Computed values

r2SCAN and r2SCAN+rVV10 run on MgZnTe₂ [Cm, monoclinic] (remark: signs depend on the cell's orientation) finished: electro-optic coefficient r13 = 1.87 pm/V, electro-optic coefficient r51 = 1.73 pm/V, electro-optic coefficient r21 = -1.34 pm/V, electro-optic coefficient r11 = 1.24 pm/V, electro-optic coefficient r62 = -1.21 pm/V, electro-optic coefficient r33 = -0.94 pm/V
r²SCAN run on YAB (YAl₃(BO₃)₄) (remark: signs depend on the cell's orientation) finished: electro-optic coefficient r11 = 1.42 pm/V, electro-optic coefficient r41 = 0.12 pm/V
r²SCAN run on ZnInGaSeS₃ [P1, triclinic] (remark: signs depend on the cell's orientation) finished: electro-optic coefficient r62 = 0.13 pm/V, electro-optic coefficient r33 = 0.10 pm/V, electro-optic coefficient r61 = -0.06 pm/V, electro-optic coefficient r53 = 0.04 pm/V, electro-optic coefficient r31 = -0.04 pm/V, electro-optic coefficient r21 = 0.02 pm/V
r²SCAN run on half-Heusler HfIrSb [F-43m] (remark: signs depend on the cell's orientation) finished: electro-optic coefficient r41 = 1.53 pm/V
r²SCAN run on half-Heusler HfPdSn (remark: signs depend on the cell's orientation) finished: electro-optic coefficient r41 = 0.92 pm/V
r²SCAN run on Ti₂RuPdSb₂ [I4̄2d, tetragonal] (remark: signs depend on the cell's orientation) finished: electro-optic coefficient r63 = 1.68 pm/V, electro-optic coefficient r41 = 1.32 pm/V
r2SCAN and r2SCAN+rVV10 run on Y5AgSe8 [F-43m] (remark: signs depend on the cell's orientation) finished: electro-optic coefficient r41 = -0.15 pm/V
r2SCAN and r2SCAN+rVV10 run on Sr₄OCl₆ [P6₃mc, hexagonal] (remark: signs depend on the cell's orientation) finished: electro-optic coefficient r51 = -0.41 pm/V, electro-optic coefficient r33 = -0.31 pm/V, electro-optic coefficient r13 = -0.17 pm/V
r²SCAN run on Cu₄Ga₃AlSe₈ [P1, triclinic] (remark: signs depend on the cell's orientation) finished: electro-optic coefficient r21 = 2.48 pm/V, electro-optic coefficient r31 = -2.40 pm/V, electro-optic coefficient r62 = 2.40 pm/V, electro-optic coefficient r53 = -2.33 pm/V, electro-optic coefficient r63 = 1.79 pm/V, electro-optic coefficient r41 = 1.74 pm/V
r²SCAN run on MgCdS₂ [R3m, rhombohedral] (remark: signs depend on the cell's orientation) finished: electro-optic coefficient r22 = -1.57 pm/V, electro-optic coefficient r33 = 1.35 pm/V, electro-optic coefficient r13 = -1.03 pm/V, electro-optic coefficient r51 = -0.94 pm/V
r2SCAN and r2SCAN+rVV10 run on CaHPO4·2H2O [Cc] (remark: signs depend on the cell's orientation) finished: electro-optic coefficient r23 = -0.29 pm/V, electro-optic coefficient r62 = -0.29 pm/V, electro-optic coefficient r21 = -0.25 pm/V, electro-optic coefficient r53 = 0.16 pm/V
r²SCAN run on Hf₂TiNi₄Sb₄ [I4̄2m, tetragonal] (remark: signs depend on the cell's orientation) finished: electro-optic coefficient r41 = 0.86 pm/V, electro-optic coefficient r63 = 0.82 pm/V
r²SCAN run on ZnTiAs₂O₆ [Cm, monoclinic] (remark: signs depend on the cell's orientation) finished: electro-optic coefficient r23 = -0.20 pm/V, electro-optic coefficient r31 = 0.13 pm/V, electro-optic coefficient r42 = 0.07 pm/V, electro-optic coefficient r53 = 0.07 pm/V
r2SCAN and r2SCAN+rVV10 run on In2S3 [Cmc21] (remark: signs depend on the cell's orientation) finished: electro-optic coefficient r23 = 2.66 pm/V, electro-optic coefficient r33 = -1.44 pm/V, electro-optic coefficient r42 = 0.91 pm/V, electro-optic coefficient r51 = -0.77 pm/V, electro-optic coefficient r13 = -0.12 pm/V
r2SCAN and r2SCAN+rVV10 run on Mo2SeS3 [P-6m2] (remark: signs depend on the cell's orientation) finished: electro-optic coefficient r22 = -0.06 pm/V
r2SCAN and r2SCAN+rVV10 run on HgBeTe₂ [P4̄m2, tetragonal] (remark: signs depend on the cell's orientation) finished: electro-optic coefficient r51 = 10.3 pm/V, electro-optic coefficient r13 = 3.53 pm/V
r2SCAN and r2SCAN+rVV10 run on KAg2SbS4 [I-42m] (remark: signs depend on the cell's orientation) finished: electro-optic coefficient r41 = 5.83 pm/V, electro-optic coefficient r63 = 4.10 pm/V
r²SCAN run on B₃AsO₆ [C2, monoclinic] (remark: signs depend on the cell's orientation) finished: electro-optic coefficient r43 = -7.71 pm/V, electro-optic coefficient r63 = 5.82 pm/V, electro-optic coefficient r41 = 5.06 pm/V, electro-optic coefficient r61 = -4.66 pm/V, electro-optic coefficient r32 = -1.28 pm/V, electro-optic coefficient r12 = -0.89 pm/V
r²SCAN run on K₃La(AsO₄)₂ [P2₁, monoclinic] (remark: signs depend on the cell's orientation) finished: electro-optic coefficient r61 = 0.06 pm/V, electro-optic coefficient r63 = -0.05 pm/V
r2SCAN and r2SCAN+rVV10 run on TeSe [P1, triclinic] (remark: signs depend on the cell's orientation) finished: electro-optic coefficient r32 = 1.14 pm/V, electro-optic coefficient r41 = -1.11 pm/V, electro-optic coefficient r33 = -0.14 pm/V, electro-optic coefficient r52 = 0.10 pm/V, electro-optic coefficient r51 = -0.06 pm/V, electro-optic coefficient r42 = 0.06 pm/V
r²SCAN run on PtSi₃As₂ [P1, triclinic] (remark: signs depend on the cell's orientation) finished: electro-optic coefficient r63 = -0.78 pm/V, electro-optic coefficient r22 = 0.53 pm/V, electro-optic coefficient r32 = 0.47 pm/V, electro-optic coefficient r11 = -0.45 pm/V, electro-optic coefficient r43 = 0.32 pm/V, electro-optic coefficient r23 = -0.30 pm/V
r²SCAN run on Cu₂ZnSiTe₂Se₂ [C2, monoclinic] (remark: signs depend on the cell's orientation) finished: electro-optic coefficient r61 = -1.35 pm/V, electro-optic coefficient r12 = -1.30 pm/V
r2SCAN and r2SCAN+rVV10 run on Ga₂Te₃ [Cc, monoclinic] (remark: signs depend on the cell's orientation) finished: electro-optic coefficient r13 = 2.94 pm/V, electro-optic coefficient r51 = 2.83 pm/V, electro-optic coefficient r31 = 0.47 pm/V, electro-optic coefficient r53 = -0.07 pm/V
r²SCAN run on MgIn₂SnO₆ [R3, rhombohedral] (remark: signs depend on the cell's orientation) finished: electro-optic coefficient r13 = -1.31 pm/V, electro-optic coefficient r33 = -0.65 pm/V, electro-optic coefficient r11 = -0.56 pm/V, electro-optic coefficient r22 = -0.28 pm/V, electro-optic coefficient r51 = -0.03 pm/V, electro-optic coefficient r41 = -0.01 pm/V
r²SCAN run on MgZr(SO₄)₃ [R3c, rhombohedral] (remark: signs depend on the cell's orientation) finished: electro-optic coefficient r13 = -2.19 pm/V, electro-optic coefficient r22 = -1.59 pm/V, electro-optic coefficient r33 = 1.58 pm/V, electro-optic coefficient r51 = -0.59 pm/V
r²SCAN run on K₂TiSi₃O₉ [R3, rhombohedral] (remark: signs depend on the cell's orientation) finished: electro-optic coefficient r11 = -2.06 pm/V, electro-optic coefficient r33 = 1.08 pm/V, electro-optic coefficient r41 = -0.86 pm/V, electro-optic coefficient r13 = -0.28 pm/V, electro-optic coefficient r51 = -0.14 pm/V, electro-optic coefficient r22 = 0.12 pm/V
r²SCAN run on LaYS₂F₂ [P4mm, tetragonal] (remark: signs depend on the cell's orientation) finished: electro-optic coefficient r33 = -0.71 pm/V, electro-optic coefficient r51 = 0.13 pm/V, electro-optic coefficient r13 = 0.06 pm/V
r2SCAN and r2SCAN+rVV10 run on Ca₂MgSbAs [Cmc2₁, orthorhombic] (remark: signs depend on the cell's orientation) finished: electro-optic coefficient r33 = -1.28 pm/V, electro-optic coefficient r42 = 0.69 pm/V, electro-optic coefficient r51 = -0.58 pm/V, electro-optic coefficient r23 = 0.51 pm/V, electro-optic coefficient r13 = -0.17 pm/V
r²SCAN run on GeO [P2₁2₁2₁, orthorhombic] (remark: signs depend on the cell's orientation) finished: electro-optic coefficient r41 = -1.74 pm/V, electro-optic coefficient r52 = -0.50 pm/V, electro-optic coefficient r63 = 0.42 pm/V
r²SCAN run on AgGaSeS [I2₁2₁2₁, orthorhombic] (remark: signs depend on the cell's orientation) finished: electro-optic coefficient r41 = 3.60 pm/V, electro-optic coefficient r63 = 3.18 pm/V, electro-optic coefficient r52 = 2.59 pm/V
r²SCAN run on Ba2Ge5Si3O18 [P-6] (remark: signs depend on the cell's orientation) finished: electro-optic coefficient r22 = -1.01 pm/V, electro-optic coefficient r11 = -0.06 pm/V
r2SCAN and r2SCAN+rVV10 run on Al₂Se₃ [Cc, monoclinic] (remark: signs depend on the cell's orientation) finished: electro-optic coefficient r13 = 0.98 pm/V, electro-optic coefficient r51 = 0.83 pm/V, electro-optic coefficient r53 = -0.22 pm/V, electro-optic coefficient r31 = 0.03 pm/V